{"compound": "clean TiN(100)", "system": "surface Ti atom (bonded to 5 N, and to O of the adsorbate; 0.1 Å below the adsorbate-free surface's top heavy atom; one of 4 alike) beside intact adsorbed Hf(OMe)4, adsorption density 0.86 nm⁻²", "method": "r2SCAN on r2SCAN+rVV10 geometries", "net Bader charge of the titanium atom in the ground state [e]": 1.84, "Bader charge on Ti in the core-hole state, including the charge of the hole [e]": 1.47}